Calculated properties

Q: What does DFT-r2SCAN give for an Ar(i) center in RuSi (ruthenium monosilicide) [Pm-3m, No. 221] (kick-out configuration with Ar on the Si site, P_Ar = 1 bar, in the absence of compound formation) (remark: not checked against measurements; the small cell strains the interstitial, raising its energy)?
A: The log₁₀ ceq (dissolved Ar atoms per host atom, T = 100 °C) is -188.5, the log₁₀ ceq (dissolved Ar atoms per host atom, T = 400 °C) is -107.1 and the log₁₀ ceq (dissolved Ar atoms per host atom, T = 800 °C) is -69.4.